bare Ir(111) surface, surface Ir atom (bonded to 9 Ir, and to Ti of the adsorbate; level with the adsorbate-free surface's top heavy atom; one of 2 alike) beside reacted TiI4 (split into I2Ti (on Ir) and 2 × I (on Ir)), surface coverage 0.98 nm⁻² | r2SCAN on r2SCAN+rVV10 geometries (remark: other products may be lower) | Q_Bader of Ir (ground state) -0.33 e | final-state Bader charge of Ir, including the core-hole charge -0.45 e